Computed values

According to DD-r2SCANH, Na4BaP2 in R-3m, rhombohedral has a computed band gap of 2.02 eV.
According to revTPSS, cobalt phosphosulfide in Pmn21, orthorhombic (-1% uniaxial deformation along [100]) has a volume per atom of 13.2 A^3/atom.
According to bond-order (force field), CdZn2Te3 in Cc (+1.5% biaxial strain in the (001) plane) has an E_strain of 3.694 meV atom⁻¹ and an average in-plane stress (tensile positive) of 1.301 GPa.
At the HSE06 level, VRh in P2/m, monoclinic (+1% equibiaxial strain in (001)) (remark: without LO-TO splitting) shows a highest phonon wavenumber at q = 0 (without LO–TO splitting) of 302 cm⁻¹.
At the PET-OMat-S (machine-learned potential) level, B1 strontium oxide (+0.75% uniaxial deformation along [001]) shows an E_strain of 0.379 meV atom⁻¹ and an applied uniaxial stress (σ > 0 for tension) of 0.945 GPa.
According to PET-OMAD-S (machine-learned potential), Ca3Mg3In2 in P-62m, hexagonal has a formation energy from the elements of -0.23 eV atom⁻¹.
At the PBEsol level, TaNbC2 in R3m, rhombohedral shows a computed band gap of 0.00 eV.
According to HSE06, Sc4Ir2Au in R-3m, rhombohedral has a computed band gap of 0.00 eV.
According to TM, Cd4Hg2STe5 in P3m1, trigonal (+1% equibiaxial strain in (0001)) (remark: doubtful: the gap is so narrow that the bands may be crossed or inverted) has a computed band gap of 0.02 eV.
According to WC, Cd2SnGeN4 in I-4, tetragonal has a volume per atom of 14.2 A^3/atom.
According to rVV10, thiophosphoryl fluoride in Pmn21, orthorhombic (remark: without LO-TO splitting) has a highest phonon wavenumber at q = 0 (without LO–TO splitting) of 890 cm⁻¹.
According to PET-OMat-S (machine-learned potential), Zr2TiPdSi4 in Pm, monoclinic has a Voigt–Reuss–Hill shear modulus of 50.54 GPa, a Hill Young's modulus E_H of 134.9 GPa, a Poisson's ratio ν_H in the Hill approximation of 0.335, a polycrystalline longitudinal elastic wave velocity v_l of 5.971 km s⁻¹, an isotropic aggregate V_S of 2.976 km s⁻¹ and a Debye temperature from elastic constants of 391.8 K.
According to rVV10, Ga2Se2Te in R3m, rhombohedral has a lowest optical phonon frequency at Γ (imaginary shown as negative) of -70.79 cm⁻¹.
According to r²SCAN, zinc metatitanate in Pnma, orthorhombic (lattice parameters set to ZnZrO3 values) has a mean NN distance of 1.970 Å and a Ti-site bond length averaged over the 6 nearest neighbours of 2.024 Å.
According to LDA, NbSi in Pnma, orthorhombic has a DOS within ~0.2 eV of E_F of 0.550 states/eV per atom.
According to r²SCAN, Ti2Rh2BiAs in P-4m2, tetragonal (remark: without LO-TO splitting) has a highest phonon wavenumber at q = 0 (without LO–TO splitting) of 285 cm⁻¹.